Simulation summary

formula, method, shift in 2p binding energy of the Si atom on the right [eV]
H–Si–S–Si–Br dimer structure under −2% strain, "VASP (PBE, half hole)", 1.33
NC–Si–Si(CH₂)–CH₃ dimer structure (applied strain: −2%), "VASP (PBE, half hole)", 0.25
H₃CO–Si(O)(O)–NH–Si–F dimer on a surface strained by −1%, "Quantum ESPRESSO (PBE, equivalent core)", 1.89
surface of Si(O)–CH₂–Si dimers terminated by Cl on Si(O) and F on Si, "VASP (PBE, initial state)", 0.60
CH₂-bridged silicon dimer terminated by NC (left) and NH₂ (right) at a strain of −1%, "VASP (PBE, half hole)", 0.63
−0.5%-strained H₃C–Si–Si–NH₂ dimer configuration, "VASP (PBE, half hole)", 0.68
Cl–Si–Si–Br surface dimer under +1% strain, "VASP (PBE, initial state)", 0.53
H–Si–S–Si–Cl dimer structure, "VASP (PBE, half hole)", 1.39
H–Si(O)–S–Si–OH surface dimer (ε = +1.5%), "Quantum ESPRESSO (PBE, equivalent core)", 1.12
HO–Si–Si–F dimers, "Quantum ESPRESSO (PBE, equivalent core)", 0.98
H₂N–Si(μ-NH)Si–CH₃ dimer, "VASP (PBE, half hole)", 0.99
F–Si(O)–Si–SH dimers, "VASP (PBE, initial state)", 0.23
Br-Si-NH-Si-F dimer structure, r2SCAN ΔSCF with a full core hole, 1.41
NH-bridged silicon dimer terminated by NC (left) and PH₂ (right) at a strain of −1%, "VASP (PBE, half hole)", 0.68
Cl–Si–O–Si–F dimer structure, "VASP (PBE, half hole)", 1.84
mixed FSi–SiBr dimer structure, "VASP (PBE, half hole)", 0.64
HO–Si–CH2–Si–CN dimers at −1% strain, "VASP (PBE, initial state)", 0.48
CH₂-bridged dimer F-Si(NH)-CH₂-Si-F strained by +0.5%, "VASP (PBE, initial state)", 0.69
surface of H–Si–Si(O)(O)–CH₃ dimers strained by −0.5%, "Quantum ESPRESSO (PBE, equivalent core)", 2.63
H₃CO–Si(O)(O)–CH₂–Si–F dimer on a surface strained by −1%, "Quantum ESPRESSO (PBE, equivalent core)", 1.52
Cl–Si–O–Si–Cl dimers, "VASP (PBE, initial state)", 0.91
Cl–Si–Si(O)–Cl dimers, "VASP (PBE, initial state)", 0.78
F–Si–Si–Cl dimers, r2SCAN ΔSCF with a full core hole, 0.74
H3C–Si(NH)–Si–H dimers at +2% strain, "VASP (PBE, initial state)", -0.17
NC–Si–Si–CH3 dimers at −2% strain, "VASP (PBE, half hole)", 0.35
surface of NC–Si–CH₂–Si–H dimers at an applied strain of −1%, "VASP (PBE, half hole)", 0.28
H₃C–Si(O)(O)–O–Si–H surface dimer under +1% strain, "Quantum ESPRESSO (PBE, equivalent core)", 1.34
NC–Si(O)–O–Si–H surface dimer under +1% strain, r2SCAN ΔSCF with a full core hole, 1.06
HS–Si–Si(CH₂)–CH₃ dimer structure (applied strain: +1.5%), "VASP (PBE, half hole)", 0.06
S-bridged dimer HCC-Si-S-Si-F (ε = −1%), "VASP (PBE, half hole)", 1.34